DFT results

Compound	Symmetry	Method	Result
Lu4Si3GeO14	Pm	DD-r2SCANH	calculated smallest direct gap 8.010 eV
K2SbBr5	C2	rMS-RPBEl	formation energy -1.2 eV per atom